Relaxed structures from a DFT study of the reaction N-H* + Mg(EtCp)2 → N-Mg(EtCp)* + EtCpH (first ligand exchange) on β-Si3N4(0001) with 6.0 NH2 and 6.0 NH per nm²

They can include metastable forms, forms that only their symmetry keeps from distorting, and reference structures, such as a clean host or a free molecule. Many lattices were held, and may come from another functional. Learned potentials proposed many of the starting structures, and made any amorphous part.

A slab (14 C, 63 H, 1 Mg, 69 N and 45 Si atoms), relaxed in r2SCAN+rVV10 with the first 60 atoms held:
192
Lattice="13.1581 0 0 -6.5791 11.3953 0 0 0 27.5" pbc="T T F"
H 10.907 0.976 6
H 6.859 1.361 6
H 1.971 1.461 6
H 4.328 4.775 6
H 0.28 5.159 6
H 8.55 5.26 6
H -2.251 8.573 6
H 6.859 8.958 6
H 1.971 9.058 6
H 4.546 1.866 6.36
H -0.657 2.727 6.36
H 9.269 3.005 6.359
H -2.033 5.664 6.36
H 5.922 6.525 6.36
H 2.689 6.803 6.359
H 4.546 9.463 6.36
H -0.657 10.323 6.36
H -3.89 10.602 6.359
N 8.772 0 7.197
Si 10.487 0.212 7.197
Si 7.731 1.379 7.197
Si 1.52 2.207 7.197
N -0.203 2.392 7.197
N 4.609 2.426 7.197
N 8.752 2.779 7.197
N 2.193 3.798 7.197
Si 3.908 4.011 7.197
Si 1.152 5.177 7.197
Si 8.099 6.006 7.197
N -1.97 6.225 7.197
N 6.376 6.191 7.197
N 2.173 6.577 7.197
N -4.386 7.597 7.197
Si -2.672 7.809 7.197
Si 7.731 8.975 7.197
Si 1.52 9.804 7.197
N -0.203 9.989 7.197
N 4.609 10.023 7.197
N -4.406 10.375 7.197
N 4.386 0 8.649
N 10.985 1.02 8.649
N 1.97 1.372 8.649
N 6.783 1.406 8.649
Si 5.059 1.591 8.649
Si -1.152 2.42 8.649
Si 9.251 3.586 8.649
N -2.193 3.799 8.649
N 4.406 4.818 8.649
N 0.203 5.205 8.649
N 8.549 5.171 8.649
Si -1.52 5.389 8.649
Si 5.427 6.218 8.649
Si 2.672 7.384 8.649
N 4.386 7.597 8.649
N -2.173 8.617 8.649
N 1.97 8.969 8.649
N 6.782 9.003 8.649
Si 5.059 9.188 8.649
Si -1.152 10.017 8.649
Si -3.908 11.183 8.649
Si 10.492 0.201 10.105
Si 7.739 1.39 10.1
Si 1.502 2.208 10.102
N -0.223 2.389 10.097
N 4.614 2.414 10.085
N 8.765 2.789 10.092
N 2.19 3.8 10.132
Si 3.912 3.997 10.098
Si 1.158 5.191 10.104
Si 8.088 6.007 10.101
N -1.959 6.212 10.095
N 6.363 6.19 10.092
N 2.181 6.594 10.095
N -4.385 7.598 10.132
Si -2.663 7.796 10.102
Si 7.738 8.988 10.101
Si 1.505 9.801 10.109
N -0.219 9.987 10.095
N 4.613 10.008 10.099
N -4.403 10.39 10.092
N 2.192 11.391 10.139
N 6.793 1.428 11.548
Si 5.072 1.582 11.54
N 4.415 4.793 11.55
Si -1.176 10.012 11.548
N 4.376 0.001 11.626
N 10.985 0.997 11.565
N 1.941 1.378 11.557
Si -1.164 2.404 11.562
Si 9.255 3.603 11.551
N -2.185 3.801 11.647
N 0.222 5.237 11.563
N 8.536 5.173 11.551
Si -1.501 5.391 11.56
Si 5.42 6.197 11.551
Si 2.674 7.395 11.555
N 4.391 7.592 11.645
N -2.163 8.598 11.557
N 1.934 8.964 11.583
N 6.795 9.019 11.556
Si 5.077 9.179 11.555
Si -3.921 11.205 11.55
N -0.162 2.42 12.945
N 4.53 2.429 12.909
N 8.772 2.721 12.928
N 6.43 6.221 12.926
N -2.02 6.255 12.94
N 2.231 6.501 12.948
N 4.533 10.04 12.93
N -0.189 10.071 12.942
N -4.408 10.33 12.931
Si 10.463 0.225 13.032
Si 7.717 1.383 13.018
Si 1.534 2.209 13.026
Si 3.9 4.004 13.01
Si 1.151 5.162 13.027
Si 8.123 6.004 13.015
Si -2.687 7.828 13.021
Si 7.731 8.965 13.017
Si 1.499 9.83 13.029
N 8.756 0.005 13.193
N 2.193 3.799 13.186
N 8.769 7.595 13.176
H 3.05 6.328 13.542
H 4.119 1.796 13.596
H 9.518 2.688 13.623
H -0.501 3.102 13.625
H -2.443 5.62 13.62
H 6.084 6.886 13.617
H -3.656 10.289 13.62
H -0.505 10.821 13.563
H 4.374 9.432 13.726
H 2.099 7.951 14.213
N 10.924 1.091 14.446
N 2.102 1.382 14.43
N 6.675 1.372 14.38
H 5.995 2.118 14.433
N 4.385 4.889 14.388
N 0.143 5.108 14.422
N 8.68 5.175 14.422
N -2.274 8.744 14.42
N 6.742 8.918 14.426
H 5.356 5.137 14.509
H -0.546 5.837 14.548
N 1.764 8.875 14.512
H -1.332 9.082 14.541
H 1.79 0.434 14.589
H 11.902 1.318 14.565
H 8.355 4.228 14.565
H 6.186 9.727 14.663
H 0.8 8.659 14.781
H 4.514 7.684 15.045
H 10.502 0.769 15.307
H 7.092 1.189 15.281
H 2.093 1.928 15.281
H 3.928 4.72 15.271
H 0.603 4.872 15.291
H 8.628 5.712 15.278
H -2.699 8.464 15.292
H 7.17 8.522 15.253
H -0.187 10.676 15.839
H 2.496 6.159 15.964
C 4.149 7.655 16.063
H 8.603 0.74 16.418
C 3.101 6.833 16.556
Mg 2.395 9.099 16.646
C 0.452 10.556 16.704
H -0.903 7.983 16.946
C 1.613 11.319 17
H 5.473 9.112 17.122
H -2.43 9.988 17.149
C 4.662 8.394 17.157
H 0.457 5.902 17.48
H 1.635 4.587 17.63
C 0.258 9.613 17.74
C -0.874 8.632 17.836
C 2.99 7.034 17.955
H -3.047 8.583 18.045
C -2.234 9.315 17.99
C 1.096 5.362 18.187
C 2.124 10.862 18.24
C 3.952 8.003 18.316
H -0.701 7.963 18.686
C 1.288 9.818 18.692
H 2.998 11.247 18.749
H 0.445 4.859 18.906
C 2.064 6.307 18.886
H -2.259 9.918 18.901
H 4.101 8.399 19.313
H 1.493 7.026 19.487
H 2.662 5.736 19.608
H 1.417 9.256 19.607

A slab (14 C, 63 H, 1 Mg, 69 N and 45 Si atoms), relaxed in r2SCAN+rVV10 with the first 60 atoms held:
192
Lattice="13.1581 0 0 -6.5791 11.3953 0 0 0 27.5" pbc="T T F"
H 10.907 0.976 6
H 6.859 1.361 6
H 1.971 1.461 6
H 4.328 4.775 6
H 0.28 5.159 6
H 8.55 5.26 6
H -2.251 8.573 6
H 6.859 8.958 6
H 1.971 9.058 6
H 4.546 1.866 6.36
H -0.657 2.727 6.36
H 9.269 3.005 6.359
H -2.033 5.664 6.36
H 5.922 6.525 6.36
H 2.689 6.803 6.359
H 4.546 9.463 6.36
H -0.657 10.323 6.36
H -3.89 10.602 6.359
N 8.772 0 7.197
Si 10.487 0.212 7.197
Si 7.731 1.379 7.197
Si 1.52 2.207 7.197
N -0.203 2.392 7.197
N 4.609 2.426 7.197
N 8.752 2.779 7.197
N 2.193 3.798 7.197
Si 3.908 4.011 7.197
Si 1.152 5.177 7.197
Si 8.099 6.006 7.197
N -1.97 6.225 7.197
N 6.376 6.191 7.197
N 2.173 6.577 7.197
N -4.386 7.597 7.197
Si -2.672 7.809 7.197
Si 7.731 8.975 7.197
Si 1.52 9.804 7.197
N -0.203 9.989 7.197
N 4.609 10.023 7.197
N -4.406 10.375 7.197
N 4.386 0 8.649
N 10.985 1.02 8.649
N 1.97 1.372 8.649
N 6.783 1.406 8.649
Si 5.059 1.591 8.649
Si -1.152 2.42 8.649
Si 9.251 3.586 8.649
N -2.193 3.799 8.649
N 4.406 4.818 8.649
N 0.203 5.205 8.649
N 8.549 5.171 8.649
Si -1.52 5.389 8.649
Si 5.427 6.218 8.649
Si 2.672 7.384 8.649
N 4.386 7.597 8.649
N -2.173 8.617 8.649
N 1.97 8.969 8.649
N 6.782 9.003 8.649
Si 5.059 9.188 8.649
Si -1.152 10.017 8.649
Si -3.908 11.183 8.649
Si 10.493 0.199 10.103
Si 7.739 1.388 10.1
Si 1.505 2.206 10.102
N -0.219 2.388 10.095
N 4.615 2.412 10.09
N 8.761 2.79 10.091
N 2.193 3.798 10.135
Si 3.914 3.998 10.1
Si 1.161 5.191 10.101
Si 8.085 6.006 10.101
N -1.962 6.211 10.094
N 6.36 6.19 10.094
N 2.181 6.592 10.094
N -4.386 7.597 10.135
Si -2.664 7.797 10.101
Si 7.736 8.987 10.102
Si 1.506 9.8 10.113
N -0.219 9.99 10.092
N 4.618 10.01 10.095
N -4.4 10.388 10.093
N 2.194 11.394 10.138
Si 5.072 1.581 11.545
Si 9.252 3.601 11.549
N 10.993 0.996 11.561
N 1.945 1.369 11.556
N 6.793 1.427 11.553
Si -1.163 2.404 11.556
N -2.189 3.796 11.641
N 4.417 4.795 11.555
N 0.217 5.217 11.556
N 8.531 5.171 11.554
Si -1.502 5.383 11.553
Si 5.414 6.207 11.553
Si 2.663 7.408 11.556
N 4.385 7.597 11.646
N -2.163 8.598 11.555
N 1.939 8.974 11.572
N 6.794 9.023 11.559
Si 5.072 9.185 11.557
Si -1.158 10.007 11.554
Si -3.912 11.195 11.553
N -2.195 11.392 11.638
N -0.159 2.421 12.94
N 4.533 2.435 12.92
N 8.775 2.719 12.929
N -2.022 6.242 12.935
N 6.423 6.225 12.934
N 2.205 6.486 12.921
N -0.161 10.045 12.937
N 4.546 10.039 12.944
N -4.396 10.316 12.938
Si 10.467 0.222 13.023
Si 7.728 1.369 13.012
Si 1.533 2.2 13.02
Si 3.892 4.014 13.009
Si 1.147 5.15 13.015
Si 8.117 6.005 13.015
Si -2.683 7.816 13.009
Si 7.727 8.959 13.018
Si 1.535 9.787 13.082
N 8.765 0.006 13.21
N 2.191 3.787 13.19
N -4.385 7.594 13.182
H 4.103 1.801 13.595
H 9.542 2.664 13.601
H -0.495 3.107 13.618
H -2.445 5.608 13.615
H 2.969 6.427 13.596
H 6.096 6.924 13.603
H 4.067 9.399 13.585
H -3.634 10.266 13.616
H -0.508 10.73 13.607
H 1.847 7.941 14.262
N 10.937 1.128 14.422
N 2.093 1.361 14.427
N 6.692 1.406 14.401
H 6.007 2.154 14.37
N 4.372 4.898 14.414
N 0.144 5.099 14.424
N 8.674 5.168 14.421
N -2.214 8.714 14.415
N 6.722 8.888 14.422
H 11.921 1.335 14.537
H 8.376 4.207 14.531
H 5.359 5.112 14.491
H -0.518 5.856 14.54
H -1.221 8.914 14.461
N 2.015 8.93 14.456
H 6.021 9.611 14.528
H 1.776 0.408 14.553
H 10.51 0.844 15.294
H 7.198 1.431 15.278
H 2.016 1.895 15.284
H 4.007 4.537 15.286
H 0.653 4.924 15.281
H 8.576 5.688 15.284
H -2.551 8.307 15.28
H 7.21 8.701 15.288
H 4.981 7.202 15.804
H -0.681 11.044 15.899
H 1.904 11.308 16.038
H -0.097 9.429 16.144
Mg 2.629 8.996 16.287
H -3.017 10.563 16.353
H 2.746 5.997 16.638
C -0.121 10.423 16.616
C 4.383 7.501 16.654
C 1.239 11.005 16.847
C 3.192 6.874 17.09
H -0.011 7.316 17.384
H 5.431 9.33 17.396
C -3.192 10.631 17.431
C 4.597 8.642 17.466
H -4.182 10.218 17.641
H 3.381 0.294 17.706
H 0.611 5.705 17.739
H -2.148 8.813 17.932
C -0.744 10.4 17.971
C 0.308 6.652 18.196
C 2.659 7.613 18.185
C -2.114 9.874 18.219
C 1.349 11.313 18.165
C 3.538 8.704 18.415
H 8.779 0.398 18.636
H -0.56 6.448 18.828
C 0.138 10.922 18.861
C 1.448 7.268 19.002
H 3.422 9.443 19.197
H -2.331 9.913 19.291
H 1.091 8.172 19.509
H 1.734 6.569 19.799
H -0.028 11.038 19.926

A slab (14 C, 63 H, 1 Mg, 69 N and 45 Si atoms), relaxed in r2SCAN+rVV10 with the first 60 atoms held:
192
Lattice="13.1581 0 0 -6.5791 11.3953 0 0 0 27.5" pbc="T T F"
H 10.907 0.976 6
H 6.859 1.361 6
H 1.971 1.461 6
H 4.328 4.775 6
H 0.28 5.159 6
H 8.55 5.26 6
H -2.251 8.573 6
H 6.859 8.958 6
H 1.971 9.058 6
H 4.546 1.866 6.36
H -0.657 2.727 6.36
H 9.269 3.005 6.359
H -2.033 5.664 6.36
H 5.922 6.525 6.36
H 2.689 6.803 6.359
H 4.546 9.463 6.36
H -0.657 10.323 6.36
H -3.89 10.602 6.359
N 8.772 0 7.197
Si 10.487 0.212 7.197
Si 7.731 1.379 7.197
Si 1.52 2.207 7.197
N -0.203 2.392 7.197
N 4.609 2.426 7.197
N 8.752 2.779 7.197
N 2.193 3.798 7.197
Si 3.908 4.011 7.197
Si 1.152 5.177 7.197
Si 8.099 6.006 7.197
N -1.97 6.225 7.197
N 6.376 6.191 7.197
N 2.173 6.577 7.197
N -4.386 7.597 7.197
Si -2.672 7.809 7.197
Si 7.731 8.975 7.197
Si 1.52 9.804 7.197
N -0.203 9.989 7.197
N 4.609 10.023 7.197
N -4.406 10.375 7.197
N 4.386 0 8.649
N 10.985 1.02 8.649
N 1.97 1.372 8.649
N 6.783 1.406 8.649
Si 5.059 1.591 8.649
Si -1.152 2.42 8.649
Si 9.251 3.586 8.649
N -2.193 3.799 8.649
N 4.406 4.818 8.649
N 0.203 5.205 8.649
N 8.549 5.171 8.649
Si -1.52 5.389 8.649
Si 5.427 6.218 8.649
Si 2.672 7.384 8.649
N 4.386 7.597 8.649
N -2.173 8.617 8.649
N 1.97 8.969 8.649
N 6.782 9.003 8.649
Si 5.059 9.188 8.649
Si -1.152 10.017 8.649
Si -3.908 11.183 8.649
N 8.77 0 10.125
Si 10.489 0.207 10.1
Si 7.739 1.391 10.101
Si 1.506 2.207 10.102
N -0.219 2.392 10.094
N 4.618 2.41 10.096
N 8.76 2.792 10.094
N 2.191 3.798 10.128
Si 3.912 3.995 10.099
Si 1.157 5.188 10.102
Si 8.087 6.007 10.1
N -1.961 6.212 10.095
N 6.361 6.19 10.094
N 2.18 6.591 10.093
N -4.383 7.596 10.124
Si -2.663 7.797 10.1
Si 7.741 8.984 10.1
Si 1.507 9.806 10.097
N -0.218 9.985 10.098
N 4.612 10.011 10.099
N -4.399 10.389 10.094
N 10.972 1.021 11.547
N 1.958 1.377 11.553
N 6.798 1.415 11.556
Si 5.079 1.584 11.559
Si -1.164 2.413 11.555
Si 9.247 3.603 11.555
N -2.193 3.805 11.65
N 4.408 4.799 11.551
N 0.215 5.222 11.557
N 8.527 5.173 11.552
Si -1.505 5.393 11.561
Si 5.415 6.201 11.551
Si 2.671 7.396 11.551
N 4.388 7.594 11.649
N -2.168 8.599 11.552
N 1.963 8.976 11.553
N 6.795 8.997 11.553
Si 5.079 9.183 11.552
Si -1.158 9.998 11.564
Si -3.91 11.198 11.556
N -2.187 11.39 11.655
N -0.155 2.414 12.934
N 4.576 2.452 12.942
N 8.747 2.737 12.94
N 6.416 6.2 12.937
N -2.015 6.261 12.945
N 2.184 6.513 12.938
N 4.596 10.077 12.928
N -4.421 10.33 12.936
Si 10.492 0.245 13.022
Si 7.727 1.371 13.02
Si 1.541 2.204 13.02
Si 3.901 4.019 13.014
Si 1.142 5.15 13.019
Si 8.112 5.996 13.019
Si -2.698 7.83 13.015
Si 7.731 8.957 13.011
Si 1.551 9.831 13.003
N -0.145 10.002 12.955
N 8.787 0.01 13.163
N 2.197 3.795 13.171
N 8.758 7.584 13.154
H 4.151 1.821 13.624
H 9.499 2.702 13.628
H -0.49 3.092 13.62
H -2.444 5.626 13.62
H 2.969 6.408 13.587
H -3.656 10.255 13.614
H -0.476 10.705 13.621
H 6.028 6.812 13.651
H 4.871 9.6 13.779
H 1.707 7.962 14.278
N 10.916 1.137 14.428
N 6.738 1.273 14.428
N 2.116 1.387 14.424
N 4.331 4.933 14.418
N 0.142 5.076 14.42
N 8.678 5.187 14.431
N -2.324 8.79 14.385
H 3.049 8.835 14.399
N 2.032 8.923 14.446
H -0.56 5.792 14.543
N 6.757 8.946 14.454
H -1.362 9.05 14.535
H 1.855 0.424 14.576
H 11.883 1.383 14.589
H 6.058 2.004 14.587
H 8.376 4.24 14.612
H 5.316 5.069 14.598
H 6.519 9.856 14.832
H 7.158 8.4 15.207
H 10.438 0.875 15.28
H 7.222 1.022 15.281
H 2.104 1.922 15.282
H 3.845 4.654 15.261
H 0.614 4.87 15.291
H 8.73 5.737 15.277
H -2.727 8.494 15.266
H -0.258 7.675 15.745
H 4.707 10.332 15.927
H -0.421 10.385 16.02
H 4.613 7.664 16.253
Mg 1.889 9.155 16.592
H -1.897 5.737 16.706
C -0.217 8.228 16.678
C 4.212 9.805 16.731
C -0.295 9.663 16.822
H 2.559 5.775 16.88
C 4.16 8.4 16.907
H 4.256 5.534 17.317
C 3.244 5.623 17.724
C -1.77 5.605 17.786
H 0.382 5.634 17.761
C 3.485 10.41 17.785
H 9.933 0.077 17.951
H -1.844 4.534 18.004
C -0.321 7.655 17.964
C 3.408 8.126 18.083
H 2.992 4.676 18.207
C -0.431 6.189 18.249
C -0.422 9.93 18.203
H -2.6 6.116 18.283
C 2.997 9.373 18.622
C 3.153 6.785 18.705
H -0.475 10.915 18.651
C -0.438 8.708 18.891
H 2.165 6.796 19.179
H -0.313 6.014 19.325
H 3.875 6.619 19.516
H 2.398 9.501 19.514
H -0.497 8.586 19.967

A slab (14 C, 63 H, 1 Mg, 69 N and 45 Si atoms), relaxed in r2SCAN+rVV10 with the first 60 atoms held:
192
Lattice="13.1581 0 0 -6.5791 11.3953 0 0 0 27.5" pbc="T T F"
H 10.907 0.976 6
H 6.859 1.361 6
H 1.971 1.461 6
H 4.328 4.775 6
H 0.28 5.159 6
H 8.55 5.26 6
H -2.251 8.573 6
H 6.859 8.958 6
H 1.971 9.058 6
H 4.546 1.866 6.36
H -0.657 2.727 6.36
H 9.269 3.005 6.359
H -2.033 5.664 6.36
H 5.922 6.525 6.36
H 2.689 6.803 6.359
H 4.546 9.463 6.36
H -0.657 10.323 6.36
H -3.89 10.602 6.359
N 8.772 0 7.197
Si 10.487 0.212 7.197
Si 7.731 1.379 7.197
Si 1.52 2.207 7.197
N -0.203 2.392 7.197
N 4.609 2.426 7.197
N 8.752 2.779 7.197
N 2.193 3.798 7.197
Si 3.908 4.011 7.197
Si 1.152 5.177 7.197
Si 8.099 6.006 7.197
N -1.97 6.225 7.197
N 6.376 6.191 7.197
N 2.173 6.577 7.197
N -4.386 7.597 7.197
Si -2.672 7.809 7.197
Si 7.731 8.975 7.197
Si 1.52 9.804 7.197
N -0.203 9.989 7.197
N 4.609 10.023 7.197
N -4.406 10.375 7.197
N 4.386 0 8.649
N 10.985 1.02 8.649
N 1.97 1.372 8.649
N 6.783 1.406 8.649
Si 5.059 1.591 8.649
Si -1.152 2.42 8.649
Si 9.251 3.586 8.649
N -2.193 3.799 8.649
N 4.406 4.818 8.649
N 0.203 5.205 8.649
N 8.549 5.171 8.649
Si -1.52 5.389 8.649
Si 5.427 6.218 8.649
Si 2.672 7.384 8.649
N 4.386 7.597 8.649
N -2.173 8.617 8.649
N 1.97 8.969 8.649
N 6.782 9.003 8.649
Si 5.059 9.188 8.649
Si -1.152 10.017 8.649
Si -3.908 11.183 8.649
N 8.773 0.002 10.13
Si 10.494 0.202 10.101
Si 7.738 1.391 10.102
Si 1.505 2.205 10.104
N -0.218 2.39 10.094
N 4.616 2.413 10.095
N 8.759 2.793 10.093
N 2.191 3.796 10.13
Si 3.911 3.998 10.101
Si 1.158 5.186 10.102
Si 8.091 6.007 10.101
N -1.961 6.21 10.093
N 6.363 6.195 10.099
N 2.179 6.589 10.093
N -4.384 7.599 10.126
Si -2.662 7.796 10.101
Si 7.739 8.987 10.098
Si 1.504 9.808 10.099
N -0.22 9.992 10.09
N 4.621 10.012 10.093
N -4.403 10.392 10.099
Si 2.661 7.404 11.549
N 10.996 1.001 11.554
N 1.947 1.375 11.563
N 6.794 1.421 11.554
Si 5.075 1.584 11.555
Si -1.161 2.408 11.556
Si 9.248 3.604 11.553
N -2.191 3.795 11.644
N 4.398 4.805 11.558
N 0.215 5.219 11.555
N 8.549 5.183 11.552
Si -1.505 5.383 11.555
Si 5.409 6.208 11.551
N 4.379 7.6 11.645
N -2.164 8.596 11.55
N 1.952 8.977 11.55
N 6.796 9.009 11.556
Si 5.073 9.184 11.552
Si -1.166 10.006 11.551
Si -3.919 11.197 11.567
N -2.201 11.394 11.649
N -0.158 2.421 12.94
N 4.569 2.452 12.938
N 8.752 2.726 12.932
N -2.014 6.244 12.937
N 6.425 6.208 12.924
N 2.169 6.523 12.93
N -0.148 10.04 12.917
N 4.551 10.048 12.937
Si 10.476 0.236 13.019
Si 7.722 1.363 13.02
Si 1.535 2.212 13.026
Si 3.89 4.014 13.014
Si 1.136 5.164 13.022
Si 8.118 5.994 13.025
Si -2.662 7.823 13.025
Si 7.747 8.939 13.007
Si 1.537 9.813 13.013
N -4.414 10.321 12.962
N 8.777 0.004 13.179
N 2.188 3.805 13.176
N -4.375 7.582 13.171
H 4.148 1.821 13.622
H 9.51 2.681 13.615
H -0.503 3.098 13.622
H -2.409 5.613 13.634
H 2.89 6.559 13.646
H 4.08 9.423 13.597
H -3.63 10.245 13.618
H -0.491 10.713 13.604
H 5.879 6.182 13.779
H 6.065 8.212 14.35
H 6.09 9.797 14.316
N 10.917 1.14 14.419
N 6.728 1.282 14.425
N 2.111 1.39 14.428
N 0.147 5.097 14.431
N 8.611 5.154 14.436
N -2.187 8.757 14.377
H -1.207 8.993 14.44
N 2.088 8.967 14.409
H 8.355 4.183 14.545
N 4.378 4.865 14.455
N 6.717 8.995 14.45
H 1.829 0.431 14.573
H 11.891 1.361 14.571
H 6.037 2 14.584
H -0.513 5.844 14.597
H 1.724 8.037 14.568
H 5.292 4.638 14.831
H 3.704 4.794 15.208
H 10.453 0.877 15.278
H 7.189 1.003 15.281
H 2.09 1.922 15.288
H 0.608 4.816 15.286
H 8.608 5.656 15.313
H -2.577 8.535 15.286
H 2.097 9.495 15.273
H 4.138 7.458 15.705
H -4.148 7.557 15.702
H 4.106 10.096 16.234
H -2.404 5.592 16.318
H -4.106 10.185 16.344
C 4.58 7.94 16.57
Mg 6.845 8.748 16.607
C -4.173 7.955 16.711
C 4.551 9.329 16.855
H 6.243 5.467 16.973
C -4.193 9.363 17.05
C -2.442 5.324 17.378
H -2.282 4.243 17.454
H 8.566 5.184 17.515
H 4.579 5.271 17.48
C 5.273 7.279 17.62
C 5.511 5.796 17.728
H -1.615 5.834 17.88
C -4.004 7.223 17.908
C 9.379 5.744 18.001
C 5.226 9.536 18.082
C -4.06 9.447 18.451
C 5.666 8.272 18.556
H 5.366 10.483 18.587
C -3.945 8.147 18.966
H -4.055 10.362 19.03
H 6.165 4.273 19.13
C 5.988 5.351 19.103
H 9.359 5.44 19.053
H 6.922 5.851 19.371
H 6.224 8.104 19.466
H 5.246 5.595 19.868
H -3.85 7.887 20.014

A slab (14 C, 63 H, 1 Mg, 69 N and 45 Si atoms), relaxed in r2SCAN+rVV10 with the first 60 atoms held:
192
Lattice="13.1581 0 0 -6.5791 11.3953 0 0 0 27.5" pbc="T T F"
H 10.907 0.976 6
H 6.859 1.361 6
H 1.971 1.461 6
H 4.328 4.775 6
H 0.28 5.159 6
H 8.55 5.26 6
H -2.251 8.573 6
H 6.859 8.958 6
H 1.971 9.058 6
H 4.546 1.866 6.36
H -0.657 2.727 6.36
H 9.269 3.005 6.359
H -2.033 5.664 6.36
H 5.922 6.525 6.36
H 2.689 6.803 6.359
H 4.546 9.463 6.36
H -0.657 10.323 6.36
H -3.89 10.602 6.359
N 8.772 0 7.197
Si 10.487 0.212 7.197
Si 7.731 1.379 7.197
Si 1.52 2.207 7.197
N -0.203 2.392 7.197
N 4.609 2.426 7.197
N 8.752 2.779 7.197
N 2.193 3.798 7.197
Si 3.908 4.011 7.197
Si 1.152 5.177 7.197
Si 8.099 6.006 7.197
N -1.97 6.225 7.197
N 6.376 6.191 7.197
N 2.173 6.577 7.197
N -4.386 7.597 7.197
Si -2.672 7.809 7.197
Si 7.731 8.975 7.197
Si 1.52 9.804 7.197
N -0.203 9.989 7.197
N 4.609 10.023 7.197
N -4.406 10.375 7.197
N 4.386 0 8.649
N 10.985 1.02 8.649
N 1.97 1.372 8.649
N 6.783 1.406 8.649
Si 5.059 1.591 8.649
Si -1.152 2.42 8.649
Si 9.251 3.586 8.649
N -2.193 3.799 8.649
N 4.406 4.818 8.649
N 0.203 5.205 8.649
N 8.549 5.171 8.649
Si -1.52 5.389 8.649
Si 5.427 6.218 8.649
Si 2.672 7.384 8.649
N 4.386 7.597 8.649
N -2.173 8.617 8.649
N 1.97 8.969 8.649
N 6.782 9.003 8.649
Si 5.059 9.188 8.649
Si -1.152 10.017 8.649
Si -3.908 11.183 8.649
N 8.773 0 10.13
Si 10.493 0.201 10.102
Si 7.738 1.39 10.102
Si 1.504 2.207 10.1
N -0.22 2.391 10.094
N 4.617 2.413 10.094
N 8.758 2.793 10.094
N 2.19 3.797 10.125
Si 3.909 3.998 10.1
Si 1.158 5.188 10.101
Si 8.091 6.007 10.101
N -1.963 6.212 10.092
N 6.363 6.193 10.099
N 2.181 6.59 10.094
N -4.386 7.599 10.128
Si -2.664 7.797 10.102
Si 7.739 8.987 10.099
Si 1.504 9.806 10.101
N -0.221 9.988 10.095
N 4.619 10.01 10.094
N -4.402 10.391 10.097
N 8.55 5.183 11.55
N 10.993 1.001 11.556
N 1.948 1.377 11.554
N 6.793 1.416 11.554
Si 5.075 1.586 11.556
Si -1.162 2.408 11.557
Si 9.247 3.602 11.555
N -2.192 3.796 11.646
N 4.396 4.806 11.554
N 0.214 5.223 11.552
Si -1.505 5.384 11.553
Si 5.413 6.201 11.554
Si 2.664 7.402 11.553
N -2.172 8.598 11.557
N 1.954 8.976 11.554
N 6.795 9.01 11.556
Si 5.072 9.181 11.552
Si -1.166 10.003 11.558
Si -3.916 11.202 11.559
N 4.384 7.595 11.651
N -2.197 11.394 11.65
N -0.157 2.42 12.939
N 4.569 2.456 12.936
N 8.749 2.723 12.933
N -2.01 6.249 12.936
N 6.431 6.181 12.929
N 2.165 6.532 12.937
N -0.16 10.009 12.938
N 4.547 10.045 12.935
N -4.408 10.322 12.947
Si 10.47 0.232 13.018
Si 7.717 1.361 13.021
Si 1.539 2.218 13.017
Si 3.888 4.018 13.012
Si 1.135 5.169 13.018
Si 8.127 5.991 13.025
Si -2.673 7.818 13.023
Si 7.745 8.949 13.006
Si 1.533 9.806 13.018
N 8.769 -0.001 13.177
N 2.185 3.812 13.158
N 8.773 7.587 13.179
H 4.133 1.827 13.615
H 9.505 2.677 13.618
H -0.496 3.103 13.618
H -2.416 5.614 13.625
H 2.903 6.535 13.639
H 4.08 9.42 13.596
H -3.63 10.259 13.607
H -0.5 10.683 13.626
H 5.893 6.281 13.782
H 6.103 9.846 14.29
N 10.918 1.126 14.422
N 6.719 1.275 14.423
N 2.139 1.401 14.398
N 4.351 4.88 14.447
N 0.146 5.09 14.427
N 8.695 5.164 14.419
N -2.243 8.718 14.424
N 2.104 8.976 14.426
H 1.87 0.442 14.547
H 11.893 1.364 14.545
H 6.101 8.253 14.454
N 6.736 9.054 14.457
H 6.019 1.989 14.57
H 8.419 4.205 14.574
H -0.518 5.833 14.596
H 1.748 8.043 14.587
H -1.269 8.926 14.588
H 5.283 4.709 14.801
H 3.702 4.769 15.217
H 10.497 0.818 15.289
H 7.189 1.029 15.284
H 2.144 1.904 15.276
H 0.611 4.802 15.277
H 8.73 5.697 15.278
H -2.726 8.479 15.28
H 2.068 9.527 15.274
H -3.806 10.433 15.741
H 6.618 5.948 15.824
H 4.374 7.445 16.004
H 0.426 0.295 16.356
C 6.37 6.648 16.612
Mg 7.101 8.976 16.592
C 5.194 7.428 16.714
C -4.296 10.446 16.708
C -5.517 11.14 17.044
H -1.691 9.752 17.207
H 9.283 6.564 17.312
C 7.196 6.912 17.737
H -2.429 8.293 17.835
H 8.408 5.164 17.892
C 5.289 8.194 17.898
C -3.671 10.058 17.919
C 8.515 6.248 18.036
C -2.334 9.375 18.014
H 4.547 8.886 18.276
C -5.618 11.14 18.449
C 6.513 7.864 18.538
H 0.142 0.16 19.023
C -4.492 10.485 18.978
C 9.033 6.526 19.44
H -0.643 9.108 19.351
C -1.63 9.578 19.351
H 6.866 8.279 19.471
H -3.158 6.045 19.606
H -4.001 7.6 19.6
H -1.508 10.642 19.569
H -4.307 10.315 20.031
H 8.333 6.154 20.192
H -2.203 9.139 20.172
